Calculated properties

finite-field PBEsol run on α-cristobalite SiO2(101) with 4.9 single silanols per nm², those unreacted O-H bonds that were held in place (4 per cell) around the step O-HfI3* + H → O-HfI2* + HI (earlier: HfI4 binds at O-H and loses I as HI), 1.6 nm² cell (remark: not checked against measurements; the product may have lower forms; each bond is taken as a local mode) finished: combined infrared band strength of their stretches following the step, for polarisation normal to the surface = 32 km/mol